Calculations on the gas-phase dissociative electron attachment e⁻ + PH2(SiMe3) → PH(SiMe3)⁻ + H with r2SCAN-D4//ωB97X-D3(BJ) (remark: not checked against measurements) yield a thermodynamic threshold energy at 0 K of 1.78 eV.

With ωB97M-V//r2SCAN+rVV10 with a CCSD(T) cluster correction, we obtain for the reaction Si-H* + SiH2Cl2 → Si-SiH2Cl* + HCl (ligand exchange on a hydrogen-ended surface) on H-terminated Si<sub>0.5</sub>Ge<sub>0.5</sub>(100)-(2×1) with one H per dimer atom (surface supercell of 1.22 nm²) (remark: not checked against measurements; one random arrangement of the alloy) an E<sub>ads</sub> before reaction (negative = bound) of -0.36 eV, a reaction energy ΔE, separated reactants → separated products of 0.60 eV, a product-complex energy relative to the separated reactants (products adsorbed, not yet desorbed) of 0.39 eV and a desorption energy of the gaseous product of 0.21 eV.

With PBE0-D3(BJ)//ωB97X-D3(BJ), we obtain for the gas-phase dissociative electron attachment e⁻ + P(iPr)Cl2 → PCl2 + iPr⁻ (remark: not checked against measurements) a thermodynamic threshold energy at 0 K of 3.07 eV.

With PBE0-D3(BJ)//ωB97X-D3(BJ), we obtain for Cl atom loss from gaseous CuCl(NH<sub>2</sub>) to form Cu(NH<sub>2</sub>) (remark: not checked against measurements; the double hybrid and the other functionals disagree) a dissociation energy at 0 K of 3.65 eV.

Calculations on an O atom (bonded to 2 In and 2 Zn; 3.81 Å from the defect) at an O vacancy holding one H (charge -1; as H on metal; the missing O was bonded to 2 In and 1 Zn; nearest metals In at 1.9 Å, Zn at 2.1 Å, In at 2.2 Å, In at 3.2 Å and Zn at 3.6 Å) in indium zinc oxide (amorphous, 1 In per 1 Zn) with HSE06 on r2SCAN geometries (remark: such values missed their lab check; a learned potential made the glass; the structure isn't a minimum in HSE06; it may ionize in a larger cell; metals trap two of the electrons, and in HSE06 such forms are almost never as stable as charge +1) yield a nuclear quadrupole coupling constant C_Q of ¹⁷O of -1.56 MHz.

Calculations on an isolated system of one neutral zirconium atom and one neutral ruthenium atom (lowest electronic state found, unrestricted calculation) with scalar-relativistic ωB97M-V (remark: unlike r2SCAN's) yield a number of excess majority-spin electrons at a distance of 0.5 Å of 0.00, a number of excess majority-spin electrons at a distance of 0.6 Å of 0.00 and a number of excess majority-spin electrons at a distance of 0.7 Å of 0.00.

With rev-vdW-DF2, we obtain for splitting of chemisorbed AlBrI<sub>3</sub> into adsorbed AlBrI<sub>2</sub> and an iodine adatom on Al-terminated Al<sub>3</sub>Ta(110) (remark: an earlier saddle may be higher) a d<sub>TS</sub>(Al-I), breaking bond of 3.76 Å, an imaginary frequency of the transition state (magnitude, rigid slab) of 16 cm⁻¹, a net charge on the adsorbate at the saddle point (Bader partitioning) of -1.52 e and a zero-point energy correction to the forward activation energy of 0.00 eV.

With HSE06 on r2SCAN geometries, we obtain for an O atom (bonded to 2 Ga and 1 Zn; 3.58 Å from the defect) at an O vacancy holding one H (charge -1; as H on metal; the missing O was bonded to 2 In and 1 Ga; nearest metals In at 1.4 Å, In at 1.8 Å, Ga at 2.3 Å, Zn at 3.4 Å and Zn at 3.4 Å) in amorphous multicomponent oxide with In, Ga and Zn cations in a mole ratio of 1:3:2 (remark: such values missed their lab check; a learned potential made the glass; metals trap two of the electrons, and in HSE06 such forms are almost never as stable as charge +1) a nuclear quadrupole coupling constant C_Q of ¹⁷O of 5.71 MHz.